Computed values

With PBE+D3(BJ), we obtain for a two-dimensional structure of Mo₂S₃Se (Pm) (layer number N = 1) an avg. NN distance r_NN of 2.421 Å, a thickness excluding van der Waals radii of 3.540 Å, a lattice parameter a of 3.184 Å and a lattice constant b of 11.01 Å.

Calculations on a two-dimensional structure of tin monoxide (Pmn2₁) (2 layers thick) with r2SCAN+rVV10 yield an avg. NN distance r_NN of 2.123 Å, a thickness excluding van der Waals radii of 8.502 Å and a mean interlayer distance of 5.837 Å.

Calculations on a Ga₃AlAs₂Bi₂(010) slab (Cm) (d_slab = 8.6 Å) with DFT-PBE yield an avg. NN distance r_NN of 2.559 Å, a height difference between the highest and lowest nuclei in the film of 7.333 Å and a shortest nearest-neighbor distance of 2.472 Å.

With DFT-PBEsol, we obtain for a GaAl₂N₃(100) slab (Cmc2₁) (d_slab = 9.4 Å) an avg. NN distance r_NN of 1.853 Å, a height difference between the highest and lowest nuclei in the film of 7.907 Å and a shortest nearest-neighbor distance of 1.790 Å.

Calculations on a niobium(110) slab (d_slab = 7.0 Å) with DFT-PBE yield an avg. NN distance r_NN of 2.808 Å, a height difference between the highest and lowest nuclei in the film of 4.542 Å and a shortest nearest-neighbor distance of 2.808 Å.

Calculations on the (010) surface of MgZn3O4 (Amm2) (11.9 Å film) with DFT-PBE yield an avg. NN distance r_NN of 1.927 Å, a height difference between the highest and lowest nuclei in the film of 10.90 Å and a shortest nearest-neighbor distance of 1.862 Å.

With DFT-PBEsol, we obtain for a WMoIn₂As₂(100) slab (C2/m) (d_slab = 18.7 Å) an avg. NN distance r_NN of 2.651 Å, a height difference between the highest and lowest nuclei in the film of 20.34 Å and a shortest nearest-neighbor distance of 2.545 Å.

With DFT-PBEsol, we obtain for the (110) surface of FeCoNi (I4mm) (5.2 Å film) an avg. NN distance r_NN of 2.413 Å, a height difference between the highest and lowest nuclei in the film of 3.503 Å and a shortest nearest-neighbor distance of 2.393 Å.

With DFT-PBEsol, we obtain for a Hf₃CN₂(101̄0) slab (P6₃22) (d_slab = 14.2 Å) an avg. NN distance r_NN of 2.204 Å, a height difference between the highest and lowest nuclei in the film of 12.46 Å and a shortest nearest-neighbor distance of 2.061 Å.

Calculations on the (100) surface of La4N2S3 (Pnnm) (13.6 Å film) with DFT-PBE yield an avg. NN distance r_NN of 2.500 Å, a height difference between the highest and lowest nuclei in the film of 13.27 Å and a shortest nearest-neighbor distance of 2.249 Å.

Calculations on a two-dimensional structure of WMoSe₄ (Pmma) (2 layers thick) with PBE+D3(BJ) yield an avg. NN distance r_NN of 2.531 Å, a thickness excluding van der Waals radii of 9.754 Å and a mean interlayer distance of 6.392 Å.

With PBE+D3(BJ), we obtain for a two-dimensional structure of AgBiAsCl (R3m) (layer number N = 1) an avg. NN distance r_NN of 2.676 Å, a thickness excluding van der Waals radii of 4.549 Å and a lattice parameter a of 3.958 Å.

With DFT-PBEsol, we obtain for the (11-20) surface of CdHgSTe (P3m1) (8.7 Å film) an avg. NN distance r_NN of 2.560 Å, a height difference between the highest and lowest nuclei in the film of 7.508 Å and a shortest nearest-neighbor distance of 2.460 Å.

Calculations on the (110) surface of NiCuO4 (Imma) (4.0 Å film) with DFT-PBEsol yield an avg. NN distance r_NN of 1.800 Å, a height difference between the highest and lowest nuclei in the film of 2.661 Å and a shortest nearest-neighbor distance of 1.768 Å.

With DFT-PBE, we obtain for a face-centered cubic cadmium(001) slab (d_slab = 13.5 Å) an avg. NN distance r_NN of 3.179 Å, a height difference between the highest and lowest nuclei in the film of 11.42 Å and a shortest nearest-neighbor distance of 3.173 Å.

With DFT-PBEsol, we obtain for a (311)-oriented slab of gold (approx. thickness 9 Å, Pt instead of the outermost Au) an avg. NN distance r_NN of 2.732 Å, a thickness excluding van der Waals radii of 6.871 Å and a d_NN between a substituted site and the rest of the film of 2.684 Å.

Calculations on a titanium monosilicide(010) slab (Cmmm) (d_slab = 8.3 Å) with DFT-PBEsol yield an avg. NN distance r_NN of 2.617 Å, a height difference between the highest and lowest nuclei in the film of 6.149 Å and a shortest nearest-neighbor distance of 2.616 Å.

With DFT-PBEsol, we obtain for the (100) surface of In2AlAs3 (I-4m2) (8.4 Å film) an avg. NN distance r_NN of 2.538 Å, a height difference between the highest and lowest nuclei in the film of 6.916 Å and a shortest nearest-neighbor distance of 2.435 Å.

Calculations on a (110) film of LiRuGa2 (about 11 Å thick, with In for the outermost Ga) with DFT-PBE yield an avg. NN distance r_NN of 2.596 Å, a thickness excluding van der Waals radii of 9.560 Å and a d_NN between a substituted site and the rest of the film of 2.685 Å.

Calculations on a dinickel boride(101) slab (I4/mcm) (d_slab = 6.4 Å) with DFT-PBEsol yield an avg. NN distance r_NN of 2.019 Å, a height difference between the highest and lowest nuclei in the film of 5.163 Å and a shortest nearest-neighbor distance of 1.974 Å.

Calculations on the (001) surface of TiO2(B) (C2/m) (19.0 Å film) with DFT-PBE yield an avg. NN distance r_NN of 1.866 Å, a height difference between the highest and lowest nuclei in the film of 17.37 Å and a shortest nearest-neighbor distance of 1.774 Å.

With PBE+D3(BJ), we obtain for a two-dimensional structure of SnPtSe₄ (P2/m) (2 layers thick) an avg. NN distance r_NN of 2.560 Å, a thickness excluding van der Waals radii of 8.434 Å and a mean interlayer distance of 5.411 Å.

With DFT-PBEsol, we obtain for a Ta₂CuAl(110) slab (Pmmm) (d_slab = 6.9 Å) an avg. NN distance r_NN of 2.734 Å, a height difference between the highest and lowest nuclei in the film of 4.939 Å and a shortest nearest-neighbor distance of 2.708 Å.

With DFT-PBE, we obtain for a MgRuN₂(112̄0) slab (R3m) (d_slab = 9.8 Å) an avg. NN distance r_NN of 1.908 Å, a height difference between the highest and lowest nuclei in the film of 8.557 Å and a shortest nearest-neighbor distance of 1.769 Å.